At the GGA-PBE level, a neutral fluorine interstitial defect (F_i) in B3 zinc oxide (32-atom supercell) shows a max. displacement of host atoms of 0.150 Å.

At the PBE+D3(BJ) level, a neutral oxygen interstitial defect (O_i) in Pt4SSe4Te3 (P3m1, trigonal) (36-atom supercell) shows a max. displacement of host atoms of 0.440 Å.

According to GGA-PBEsol, a neutral B interstitial in TaB (Cmcm) (28-atom cell) has a max. displacement of host atoms of 0.497 Å.

According to GGA-PBEsol, a neutral hydrogen interstitial defect (H_i) in ZnTe (zinc telluride) (I-4m2, tetragonal) (+1.6% biaxial strain in the (001) plane, 32-atom supercell) has a max. displacement of host atoms of 0.237 Å.

At the GGA-PBEsol level, a neutral lithium interstitial defect (Li_i) in rutile titanium dioxide (24-atom supercell) shows a max. displacement of host atoms of 0.210 Å.

At the GGA-PBEsol level, a neutral Li interstitial in ScGaN2 (P3m1) (36-atom cell) shows a max. displacement of host atoms of 0.145 Å.

At the r²SCAN level, neutral interstitial indium (In_i) in In2AsSb (P3m1, trigonal) (36-atom supercell) shows a max. displacement of host atoms of 0.208 Å.

According to r²SCAN, neutral interstitial indium (In_i) in In4GaP5 (Cm, monoclinic) (30-atom supercell) has a max. displacement of host atoms of 1.205 Å.

According to GGA-PBEsol, neutral interstitial fluorine (F_i) in RbKAl2F8 (Cmmm, orthorhombic) (24-atom supercell) has a max. displacement of host atoms of 1.307 Å.

At the GGA-PBEsol level, a neutral hydrogen interstitial defect (H_i) in rock salt lithium chloride (32-atom supercell) shows a max. displacement of host atoms of 0.145 Å.

At the PBE+D3(BJ) level, a neutral copper interstitial defect (Cu_i) in HfZrN2I2 (R3m, rhombohedral) (24-atom supercell) shows a max. displacement of host atoms of 0.087 Å.

According to PBE+D3(BJ), neutral interstitial sulfur (S_i) in Ti3SnS8 (P-3m1, trigonal) (36-atom supercell) has a max. displacement of host atoms of 1.344 Å.